Computed values

| compound | space group | system | theory | dNN(Ti–As) at q = +1 [Å] | off-center displacement of Ti (charge state +1) [Å] | dNN(Ti–As) at q = 0 [Å] | off-center displacement of Ti (charge state 0) [Å] | dNN(Ti–As) at q = -1 [Å] | off-center displacement of Ti (charge state -1) [Å] |
|---|---|---|---|---|---|---|---|---|---|
| luzonite Ga3AlAs4 | P-43m | Ti on Ga's site, an ordered alloy | r2SCAN meta-GGA | 2.48 | 0.01 | 2.52 | 0.01 | 2.54 | 0.00 |